When tetragonal BaHN (I4mm, No. 107) is calculated with OFR2, the electron effective mass m* is 0.45 m0.